DFT results

| crystal | space group | theory | remark | result |
|---|---|---|---|---|
| CaMg14FeO16 | Pmmm | r²SCAN | - | mean spins with what they induce (Fe) 3.95 μB |
| paraelectric hexagonal yttrium manganite | - | r2SCAN+U | - | mean spins with what they induce (Mn) 4 μB |
| trigonal Cs₂LiNiBr₆ | P3̄m1 | r²SCAN | - | mean spins with what they induce (Ni) 1 μB |
| K3NaFeCl6 | C2/c | r2SCAN+U+rVV10 | - | mean spins with what they induce (Fe) 4 μB |
| cubic MnHfF₆ | Fm3̄m | r2SCAN+U | - | mean spins with what they induce (Mn) 5 μB |
| tetragonal VNi₅Al₄ | P4/mmm | r²SCAN | - | mean spins with what they induce (V) 2.34 μB |
| Ca(VO)2(PO4)2 | Fdd2 | r2SCAN+U | - | mean spins with what they induce (V) 1 μB |
| Ba3LaFe2O9 | P-3m1 | r²SCAN | - | mean spins with what they induce (Fe) 3.49 μB |
| monoclinic Mn₂PdO₆ | C2/m | r2SCAN+U+rVV10 | - | mean spins with what they induce (Mn) 3 μB |
| trigonal GdYCu₂O₄ | P3̄m1 | r²SCAN | - | mean spins with what they induce (Gd) 7 μB |
| orthorhombic V₅Fe | Cmmm | r²SCAN | - | mean spins with what they induce (Fe) 1.03 μB |
| triclinic MnIn₂F₆ | P1̄ | r2SCAN+U | Some of its fitted couplings may be false, so none of these values can be relied on | mean spins with what they induce (Mn) 5 μB |
| monoclinic Co₂RhIrSe₈ | P2/m | r²SCAN | - | mean spins with what they induce (Co) 1.8 μB |
| tetragonal Ba₂CoRhO₆ | I4/mmm | r²SCAN | - | mean spins with what they induce (Co) 5.98 μB |
| Na2Mn2OSe2 | I4/mmm | r²SCAN | - | mean spins with what they induce (Mn) 5 μB |
| tetragonal Ba₂LaFe₂O₇ | I4/mmm | r²SCAN | - | mean spins with what they induce (Fe) 4.37 μB |